First-principles data

When Fe₂PtRh [Cmmm] is calculated with r2SCAN, the stiffness matrix element C44 is 132 GPa, the stiffness matrix element C55 is 69.7 GPa and the stiffness matrix element C66 is 133 GPa. When Fe₁₄O₁₅ [P1̄] is calculated with r2SCAN+U, the stiffness matrix element C45 is -0.6 GPa, the stiffness matrix element C46 is -1.8 GPa and the stiffness matrix element C56 is -0.9 GPa. We ran r2SCAN+U on Fe₂GeO₅ [Cmcm] and found that its stiffness matrix element C11 is 300 GPa, its stiffness matrix element C12 is 152 GPa, its stiffness matrix element C13 is 148 GPa, its stiffness matrix element C22 is 320 GPa, its stiffness matrix element C23 is 106 GPa and its stiffness matrix element C33 is 336 GPa. When CuGaSn [R3̄m] is calculated with r2SCAN, the stiffness matrix element C11 is 113 GPa, the stiffness matrix element C12 is 62.7 GPa, the stiffness matrix element C13 is 63.0 GPa, the stiffness matrix element C33 is 109 GPa, the stiffness matrix element C44 is 21.7 GPa and the stiffness matrix element C14 is -1.5 GPa. We ran r2SCAN on SrMg2Zn2In2 [R-3m] and found that its stiffness matrix element C11 is 107 GPa, its stiffness matrix element C12 is 30.6 GPa, its stiffness matrix element C13 is 14.5 GPa, its stiffness matrix element C33 is 74.6 GPa, its stiffness matrix element C44 is 27.4 GPa and its stiffness matrix element C14 is 3.5 GPa. When Ca₂GeSe₄ [Ama2] is calculated with r2SCAN+rVV10, the stiffness matrix element C44 is 20.3 GPa, the stiffness matrix element C55 is 15.6 GPa and the stiffness matrix element C66 is 14.1 GPa. When Ca₃Mg₃Zn₈ [Immm] is calculated with r2SCAN, the stiffness matrix element C11 is 113 GPa, the stiffness matrix element C12 is 43.3 GPa, the stiffness matrix element C13 is 10.7 GPa, the stiffness matrix element C22 is 66.6 GPa, the stiffness matrix element C23 is 35.0 GPa and the stiffness matrix element C33 is 108 GPa. We ran r2SCAN on LaFe4Ga8 [I4/mmm] and found that its stiffness matrix element C11 is 189 GPa, its stiffness matrix element C12 is 66.9 GPa, its stiffness matrix element C13 is 42.8 GPa, its stiffness matrix element C33 is 205 GPa, its stiffness matrix element C44 is 52.4 GPa and its stiffness matrix element C66 is 52.3 GPa. When Ga₂La₄O₉ [P2₁/c] is calculated with r2SCAN, the stiffness matrix element C44 is 51.6 GPa, the stiffness matrix element C55 is 46.7 GPa, the stiffness matrix element C66 is 51.5 GPa, the stiffness matrix element C15 is 4.1 GPa, the stiffness matrix element C25 is -1.3 GPa and the stiffness matrix element C35 is 2.8 GPa. When O₁₂V₅ [C2] is calculated with r2SCAN+U, the stiffness matrix element C46 is 3.3 GPa. We ran r2SCAN on BePd₃ [Cmcm] and found that its stiffness matrix element C11 is 225 GPa, its stiffness matrix element C12 is 168 GPa, its stiffness matrix element C13 is 133 GPa, its stiffness matrix element C22 is 214 GPa, its stiffness matrix element C23 is 161 GPa and its stiffness matrix element C33 is 223 GPa. When C₆H₁₆CdN₂O₁₁ [C2/c] is calculated with r2SCAN+rVV10, the stiffness matrix element C44 is 13.7 GPa, the stiffness matrix element C55 is 12.1 GPa, the stiffness matrix element C66 is 7.0 GPa, the stiffness matrix element C15 is -4.4 GPa, the stiffness matrix element C25 is -10.2 GPa and the stiffness matrix element C35 is -8.6 GPa.